formula, system, functional, remark, initial-state O 1s core-level shift (CLS) from the mean O binding energy in the defect-free film [eV], "initial-state contribution to the O 1s binding energy shift, referenced to the same atom with no defect present [eV]"
low-density a-InGaZnO4 (ρ = 5.53 g/cm³), "O atom (bonded to 1 In, 1 Ga and 1 Zn; 3.94 Å from the defect) at an O vacancy (charge 0; the missing O was bonded to 3 In and 1 Ga; nearest metals In at 2.2 Å, Ga at 2.2 Å, In at 2.4 Å, In at 2.8 Å and In at 3.0 Å)", r2SCAN, not checked against measurements; a learned potential made the glass; with the core hole its sign may differ, -0.12, 0.30
amorphous In-Ga-Zn oxide (In:Ga:Zn = 2:1:1), "O atom (bonded to 3 In and 1 Zn; 2.71 Å from the defect) at interstitial H (charge -1; as H on metal; nearest metals Zn at 1.7 Å, Zn at 1.8 Å, In at 2.1 Å, In at 3.1 Å and In at 3.3 Å)", r2SCAN, "not checked against measurements; a learned potential made the glass; usually not the lowest form at this charge; without the cell's charged background, about 0.2 eV higher per unit of positive charge; with the core hole its sign may differ", -0.02, -0.04
amorphous InGaZnO_x (In/Ga/Zn molar ratio 1/4/1), "O atom (bonded to 3 Ga; 2.81 Å from the defect) at interstitial H (charge -1; as H on metal; nearest metals Ga at 1.6 Å, Ga at 2.9 Å, Ga at 3.1 Å, In at 3.2 Å and In at 3.2 Å)", r2SCAN, "not checked against measurements; a learned potential made the glass; usually not the lowest form at this charge; includes a lasting rearrangement of the glass; without the cell's charged background, about 0.2 eV higher per unit of positive charge; with the core hole its sign may differ", -0.10, -0.15
amorphous InGaZnO_x (In/Ga/Zn molar ratio 1/3/2), "O atom (bonded to 3 In and 1 Ga; 3.87 Å from the defect) at an O vacancy (charge +2; the missing O was bonded to 1 In and 3 Ga; nearest metals Ga at 2.2 Å, In at 2.3 Å, Ga at 2.5 Å, Ga at 2.6 Å and Ga at 3.0 Å)", r2SCAN, "not checked against measurements; a learned potential made the glass; without the cell's charged background, about 0.2 eV higher per unit of positive charge; with the core hole its sign may differ", 0.23, 0.03